Computed values

o-HfO2 (Pca2_1), hafnium-site scandium, charge 0, spin 1/2, about C1 symmetry, nucleus: Hf with 7 O at 2.03 to 2.24 Å, 2.24 Å from the atom with the most spin | DD-PBE0 on HSE06 geometries (remark: a lower, rearranged state exists; the electron may be partly the host's own; the isotropic part lacks core polarization) | isotropic hyperfine coupling constant of ¹⁷⁷Hf: -14.8 MHz | ¹⁷⁷Hf anisotropic hyperfine parameter b (A∥ = a + 2b): 0.29 MHz
wurtzite AlN, complex formed by aluminum-site hafnium and a vacancy on the aluminum sublattice, charge 0, spin 1, about Cs symmetry, nucleus: Hf with 5 N at 1.95 to 2.60 Å, part of the defect, 4.3 Å from the atom with the most spin | HSE (remark: the isotropic part lacks core polarization) | isotropic hyperfine coupling constant of ¹⁷⁷Hf: -0.96 MHz | ¹⁷⁷Hf anisotropic hyperfine parameter b (A∥ = a + 2b): 0.26 MHz
HfZrO4 (Pc), complex formed by hafnium-site scandium and hydrogen in an interstitial position, polar orthorhombic phase, Hf and Zr in alternate (001) planes, charge +1, spin 1/2, about C1 symmetry, nucleus: Hf with 7 O at 2.02 to 2.26 Å, 2.26 Å from the atom with the most spin | PBEsol on HSE06 geometries (remark: the isotropic part lacks core polarization) | isotropic hyperfine coupling constant of ¹⁷⁷Hf: -11.4 MHz | ¹⁷⁷Hf anisotropic hyperfine parameter b (A∥ = a + 2b): -0.28 MHz
α-Al2O3, complex formed by aluminum-site hafnium and a vacancy on the oxygen sublattice, charge 0, spin 1/2, about C1 symmetry, nucleus: Hf with 5 O at 2.02 to 2.34 Å, part of the defect and with the most spin | r²SCAN on HSE06 geometries (remark: hardly checked against measurements for such a metal; the orbital term is left out, and may be large; the isotropic part lacks core polarization) | isotropic hyperfine coupling constant of ¹⁷⁷Hf: 36.6 MHz | ¹⁷⁷Hf anisotropic hyperfine parameter b (A∥ = a + 2b): -17.0 MHz
zircon-type HfSiO4, complex formed by oxygen-site nitrogen and oxygen-site nitrogen, charge +1, spin 1/2, about C1 symmetry, nucleus: Hf with 7 O at 2.09 to 2.28 Å and 1 N at 2.39 Å, 3.27 Å from the atom with the most spin | PBEsol on HSE06 geometries (remark: a lower, rearranged state exists; the isotropic part lacks core polarization) | isotropic hyperfine coupling constant of ¹⁷⁷Hf: 42.6 MHz | ¹⁷⁷Hf anisotropic hyperfine parameter b (A∥ = a + 2b): 5.67 MHz
alpha-quartz SiO2 (P3_221), complex formed by silicon-site germanium and silicon-site hafnium, charge -1, spin 1/2, about C1 symmetry, nucleus: Hf with 5 O at 1.92 to 2.55 Å, part of the defect, 3.14 Å from the atom with the most spin | HSE (remark: a lower, rearranged state exists; the isotropic part lacks core polarization) | isotropic hyperfine coupling constant of ¹⁷⁷Hf: 3.75 MHz | ¹⁷⁷Hf anisotropic hyperfine parameter b (A∥ = a + 2b): 0.25 MHz
monoclinic ZrO2, complex formed by zirconium-site hafnium and zirconium-site titanium, charge -2, spin 1, about C1 symmetry, nucleus: Hf with 7 O at 2.08 to 2.27 Å, part of the defect, 3.4 Å from the atom with the most spin | r²SCAN on HSE06 geometries (remark: hardly checked against measurements for such a metal; the isotropic part lacks core polarization) | isotropic hyperfine coupling constant of ¹⁷⁷Hf: 3.21 MHz | ¹⁷⁷Hf anisotropic hyperfine parameter b (A∥ = a + 2b): -0.12 MHz